Within DFT-HSE06, the (100) surface of BaMg2Sn2 [#129] (4.9-Å-thick slab) (remark: doubtful: it includes the strain energy of another functional's geometry) is found to have a surface energy of 0.7 J/m².

Within PET-OMat-S (machine-learned potential), the (001) surface of GeTiV [#139] (6.9-Å-thick slab) is found to have a surface energy of 1.5 J/m².

The (100) surface of AlPt8 [#139] (12.4-Å-thick slab) was studied in HSEsol (remark: doubtful: it includes the strain energy of another functional's geometry), where its surface energy equals 2.5 J/m².

The (100) surface of NiPdSb2Sr [#129] (6.8-Å-thick slab) was studied in DFT (LDA) (remark: doubtful: it includes the strain energy of another functional's geometry), where its surface energy equals 1.1 J/m².

The (101) surface of Cr3B2 [P4/mbm] (7.6 Å film) was studied in DFT-HSE06 (remark: doubtful: it includes the strain energy of another functional's geometry), where its surface energy equals 4.0 J/m².

Within DFT-HSE06, the (001) surface of AgAlCu2 [#59] (14.0-Å-thick slab) (remark: doubtful: it includes the strain energy of another functional's geometry) is found to have a surface energy of 1.0 J/m².

Within DFT-r2SCAN, the (100) surface of GaNiPt [#12] (12.0-Å-thick slab) is found to have a surface energy of 1.7 J/m².

Within DFT-r2SCAN, the (100) surface of SrMgAgSn2 [I-4m2] (6.9 Å film) is found to have a surface energy of 0.9 J/m².

Within PET-OMAD-S (machine-learned potential), the (11-20) surface of As3Ga4InSb2 [#160] (6.3-Å-thick slab) is found to have a surface energy of 0.5 J/m².

The (100) surface of GePt8 [#139] (4.1-Å-thick slab) was studied in DFT-PBEsol, where its surface energy equals 2.4 J/m².

Within DFT (LDA), the (100) surface of Ag4Sr [#139] (8.6-Å-thick slab) (remark: doubtful: it includes the strain energy of another functional's geometry) is found to have a surface energy of 0.9 J/m².

Within DFT-r2SCAN, the (100) surface of AgAl2CuTe4 [#121] (12.1-Å-thick slab) is found to have a surface energy of 0.8 J/m².

Within DFT-r2SCAN, the (10-10) surface of Cd3S2Se [#186] (7.3-Å-thick slab) is found to have a surface energy of 0.4 J/m².

Within AM05, the (010) surface of Nb6Ti2Zr [#12] (9.2-Å-thick slab) (remark: doubtful: it includes the strain energy of another functional's geometry) is found to have a surface energy of 2.2 J/m².

The (110) surface of BiCsNa2 [#225] (8.6-Å-thick slab) was studied in DFT-HSE06 (remark: doubtful: it includes the strain energy of another functional's geometry), where its surface energy equals 0.3 J/m².

The (110) surface of YScIrZn [F-43m] (9.5 Å film) was studied in PET-OMAD-S (machine-learned potential), where its surface energy equals 1.1 J/m².

The (101) surface of θ-Al2Cu (9.4-Å-thick slab) was studied in r²SCAN+D3(BJ) (remark: doubtful: it includes the strain energy of another functional's geometry), where its surface energy equals 1.5 J/m².

Within r²SCAN+SOC, the (100) surface of AlGe2LaTi [#119] (4.1-Å-thick slab) (remark: doubtful: it includes the strain energy of another functional's geometry) is found to have a surface energy of 1.3 J/m².

The (101) surface of Nb8Au [I4/mmm] (6.4 Å film) was studied in DFT-PBEsol, where its surface energy equals 2.6 J/m².

Within PET-OMat-S (machine-learned potential), the (100) surface of Fe5Mn2 [#2] (8.7-Å-thick slab) is found to have a surface energy of 2.7 J/m².

Within DFT-HSE06, the (100) surface of SSe2Te2Zn5 [#119] (6.1-Å-thick slab) is found to have a surface energy of 0.3 J/m².

Within MACE-MPA-0 (machine-learned potential), the (110) surface of inverse Heusler AlFeMn2 [#216] (8.0-Å-thick slab) is found to have a surface energy of 2.1 J/m².

Within PET-OMAD-S (machine-learned potential), the (010) surface of Ti2GaSi3 [Amm2] (3.6 Å film) is found to have a surface energy of 2.1 J/m².

The (001) surface of Ni2SeTe2 [#2] (19.9-Å-thick slab) was studied in r²SCAN+rVV10 (remark: doubtful: it includes the strain energy of another functional's geometry), where its surface energy equals 0.4 J/m².

Within EAM (force field), the (010) surface of MoTa2W4 [#8] (9.0-Å-thick slab) is found to have a surface energy of 2.4 J/m².

The (001) surface of Bi3GaO6 [#14] (12.2-Å-thick slab) was studied in DFT-r2SCAN (remark: doubtful: the cells may differ in a second way, such as a distortion that only some of them made, so their differences needn't come from the stated change), where its surface energy equals 0.6 J/m².

The (110) surface of HgZnO2 [I-42d] (8.8 Å film) was studied in DFT (LDA) (remark: doubtful: it includes the strain energy of another functional's geometry), where its surface energy equals 0.6 J/m².

Within DFT-PBEsol, the (100) surface of NbTa2W5 [#139] (11.3-Å-thick slab) is found to have a surface energy of 3.3 J/m².

Within HISS+SOC, the (100) surface of SrMg2Sn2 [P4/nmm] (9.5 Å film) (remark: doubtful: it includes the strain energy of another functional's geometry) is found to have a surface energy of 0.6 J/m².

Within DFT-HSE06, the (110) surface of Ru2SiW [#123] (4.0-Å-thick slab) (remark: doubtful: it includes the strain energy of another functional's geometry) is found to have a surface energy of 2.9 J/m².

The (100) surface of AlGa2In2N5 [#5] (7.4-Å-thick slab) was studied in PET-OMat-S (machine-learned potential), where its surface energy equals 2.2 J/m².

The (100) surface of Mo5Sc [#12] (4.8-Å-thick slab) was studied in MACE-MPA-0 (machine-learned potential), where its surface energy equals 3.3 J/m².